DFT (PBEsol) gives NiCo2CuAl2 (P-4m2) a magnetic moment of 0.50 Bohr magnetons per atom.

RPBE gives Mo₆CoIr (Pm-3) (+1.5% biaxial strain in the (111) plane) a magnetic moment of 0.25 Bohr magnetons per atom.

DFT-LDA predicts that Mn₂AuSi (P4/mmm) has a magnetic moment of 0.00 Bohr magnetons per atom.

DFT (PBEsol) predicts that LaCrO3 (Pm-3m) (remark: not the ground state) has a magnetic moment of 0.60 Bohr magnetons per atom.

optB88-vdW predicts that AgCrO2 (C2/m) (-1% biaxial strain in the (100) plane) has a magnetic moment of 0.00 Bohr magnetons per atom.

WC gives NbOsCo₃Cu₃ (P-4m2) a magnetic moment of 0.36 Bohr magnetons per atom.

r2SCAN meta-GGA predicts that FeCo₂NiB₂ (Cm) has a magnetic moment of 0.89 Bohr magnetons per atom.

DFT (PBE) gives La₂CoCuSb₄ (P-4m2) a magnetic moment of 0.12 Bohr magnetons per atom.

r2SCAN meta-GGA gives gadolinium scandate (GdScO₃) (Pnma) a magnetic moment of 1.40 Bohr magnetons per atom.

HSE06 hybrid DFT predicts that CdMn₂Te₃ (P3m1) (-1% uniaxial strain along [0001]) has a magnetic moment of 0.00 Bohr magnetons per atom.

DFT (PBE) predicts that triiron boride (Fe₃B) (Cmcm) has a magnetic moment of 1.49 Bohr magnetons per atom.

DFT (PBE) gives lithium nickel oxide (LiNiO₂) (C2/m) (+4.5% biaxial strain in the (100) plane) a magnetic moment of 0.25 Bohr magnetons per atom.

r2SCAN meta-GGA gives Ag₃MnAs₂O₈ (C2/c) a magnetic moment of 0.29 Bohr magnetons per atom.

LAK predicts that NdIrAuSi3 (P-6m2) has a magnetic moment of 0.59 Bohr magnetons per atom.

DFT (PBE) predicts that Co4AgCu3 (I4/mmm) (+2.4% uniaxial strain along [001]) has a magnetic moment of 0.89 Bohr magnetons per atom.

When unstrained Ni3Fe (Cu3Au type, Pm-3m) is measured, the saturation moment per atom is 1.2 μB (0 K, ordered state). DFT (PBEsol) predicts that Ni₃Fe (R-3m) (-1.5% biaxial strain in the (0001) plane) has a magnetic moment of 1.04 Bohr magnetons per atom.